{"formula": "Hg4SSeTe2", "sg": "I-42m", "case": "-1.2% uniaxial strain along [110]", "xc": "r²SCAN", "strain energy E_s [meV per atom]": 0.558, "tension-positive uniaxial stress [GPa]": -0.479}
{"formula": "NaCaLaF6", "sg": "P3", "case": "-3% biaxial strain in the (0001) plane, other dimensions held", "xc": "r²SCAN", "strain energy E_s [meV per atom]": 13.80, "mean in-plane stress σ_∥ (positive = tensile) [GPa]": -5.945}
{"formula": "Ga2CS", "sg": "I-42d", "case": "-1.2% biaxial strain in the (100) plane", "xc": "PBEsol+D3(BJ)", "strain energy E_s [meV per atom]": 2.655, "mean in-plane stress σ_∥ (positive = tensile) [GPa]": -2.262}
{"formula": "MgTl2SiTe4", "sg": "I-42m", "case": "+3% uniaxial strain along [100], other dimensions held", "xc": "PET-OMat-S (machine-learned potential)", "strain energy E_s [meV per atom]": 2.515, "tension-positive uniaxial stress [GPa]": 0.771}
{"formula": "Ca2VAsO7", "sg": "Cm", "case": "-0.5% uniaxial strain along [100]", "xc": "r²SCAN", "strain energy E_s [meV per atom]": 0.124, "tension-positive uniaxial stress [GPa]": -0.541}
{"formula": "Rb2Zn2OSe2", "sg": "C2/m", "case": "+2% uniaxial strain along [100], other dimensions held", "xc": "r²SCAN", "strain energy E_s [meV per atom]": 2.811, "tension-positive uniaxial stress [GPa]": 1.840}
{"formula": "LiTlCl2", "sg": "Cmcm", "case": "+1.5% biaxial strain in the (010) plane", "xc": "PBEsol", "strain energy E_s [meV per atom]": 0.876, "mean in-plane stress σ_∥ (positive = tensile) [GPa]": 0.373}
{"formula": "Hg2Zn4S5Se", "sg": "R3m", "case": "+1% biaxial strain in the (0001) plane", "xc": "Stillinger-Weber (force field)", "strain energy E_s [meV per atom]": 1.762, "mean in-plane stress σ_∥ (positive = tensile) [GPa]": 1.297}
{"formula": "Nb3W2Mo", "sg": "P2/m", "case": "+2.25% uniaxial strain along [001]", "xc": "PET-OMat-S (machine-learned potential)", "strain energy E_s [meV per atom]": 4.396, "tension-positive uniaxial stress [GPa]": 3.587}
{"formula": "TaNbCo2Si2", "sg": "P-4m2", "case": "-1.5% biaxial strain in the (001) plane", "xc": "MACE-MPA-0 (machine-learned potential)", "strain energy E_s [meV per atom]": 6.450, "mean in-plane stress σ_∥ (positive = tensile) [GPa]": -4.541}
{"formula": "InAlWO6", "sg": "P-31c", "case": "+3% biaxial strain in the (0001) plane, other dimensions held", "xc": "PBEsol", "strain energy E_s [meV per atom]": 27.60, "mean in-plane stress σ_∥ (positive = tensile) [GPa]": 12.55}
{"formula": "In2NP", "sg": "P3m1", "case": "-1.5% biaxial strain in the (0001) plane", "xc": "HSE06", "strain energy E_s [meV per atom]": 4.780, "mean in-plane stress σ_∥ (positive = tensile) [GPa]": -2.551}
{"formula": "MgCd3S4", "sg": "P3m1", "case": "-1.5% uniaxial strain along [0001]", "xc": "PET-OMAD-S+D3(BJ) (machine-learned potential)", "strain energy E_s [meV per atom]": 0.991, "tension-positive uniaxial stress [GPa]": -0.880}
{"formula": "wurtzite ZnS", "case": "-4.5% uniaxial strain along [1-100]", "xc": "PBEsol", "strain energy E_s [meV per atom]": 12.07, "tension-positive uniaxial stress [GPa]": -4.085}
{"formula": "Pb5SSe3Te", "sg": "I4mm", "case": "-0.75% uniaxial strain along [001]", "xc": "LDA", "strain energy E_s [meV per atom]": 0.584, "tension-positive uniaxial stress [GPa]": -0.901}
{"formula": "3R-AgInO2", "case": "+1.6% biaxial strain in the (11-20) plane", "xc": "PBEsol", "strain energy E_s [meV per atom]": 5.541, "mean in-plane stress σ_∥ (positive = tensile) [GPa]": 3.960}